Computed values

compound & symmetry & case & theory & result \\
\hline
TaNb2Si2 & P4/mbm & (211) surface & r²SCAN & surface energy per unit area 2.2 J/m² \\
Cu2Tl2GeTe4 & Fmm2, no. 42 & - & r²SCAN & formation enthalpy -0.2 eV per atom \\
Ag2KRb & Cmcm, no. 63 & - & r2SCAN+rVV10 & volume 43 Å3/atom \\
L10 NiFe & P4/mmm, no. 123 & - & r2SCAN, from the Fermi surface & mean free-carrier plasma frequency ω_pl 7.41 eV \\